1. SrCa2Ga2 (I4/mmm), (100) surface, 7.3 Å film: r2SCAN meta-GGA density of states within about 0.2 eV of the Fermi level 0.779 states/eV per atom